Q: What does RPBE-D3//r2SCAN+rVV10 give for NH$_2$ on the clean diamond(100)-(2×1) surface with symmetric dimers (molecularly adsorbed at 0.99 per nm²) (remark: the same calculation in r2SCAN+rVV10 missed its lab check)?
A: The E$_{ad}$ (negative values indicate attraction to the surface) is -3.38 eV.

Task: estimate the GGA-PBEsol result for PbTiO$_3$ (perovskite) ((110) film biaxially strained by +2%, space group P1, axes a$_{pc}$ ≤ b$_{pc}$, single-domain state at 0 K, mechanically clamped) (remark: the same calculation in r2SCAN+rVV10 missed its lab check; the cell is polar, so this may be a frozen ferroelectric's response).
Answer: minimum eigenvalue of the total (electronic + ionic) dielectric tensor 22.0, intermediate principal static dielectric constant 82.5 and max. principal static k-value 175

Task: estimate the LAK on r2SCAN geometries result for an In atom (neighbours O at 2.05, 2.11, 2.12, 2.20 and 2.33 Å; nearest metal Zn at 3.03 Å; 2.74 Å from the defect) at interstitial H (charge +1; as a hydroxyl; nearest metals In at 2.6 Å, In at 2.6 Å, In at 2.7 Å, Zn at 2.8 Å and Zn at 2.9 Å) in amorphous indium-zinc oxide (2:1 In:Zn) (remark: such values missed their lab check, which had only other elements; a learned potential made the glass).
Answer: ¹¹⁵In C_Q 283 MHz and EFG asymmetry parameter η 0.70

Q: What does PBEsol on rescaled r2SCAN geometries give for S trapped at a vacancy in Ta [P42/mnm] (the lowest of the inequivalent Ta sites, S next to 8 Ta) (remark: not checked against measurements; includes the vacancy's move to another kind of site)?
A: The binding energy E$_b$ between the vacancy and the S interstitial (zero-point vibrations omitted, positive if binding is favourable) is 3.22 eV and the S–vacancy binding energy (relative to interstitial S, positive for attraction, with r2SCAN ZPE correction) is 3.25 eV.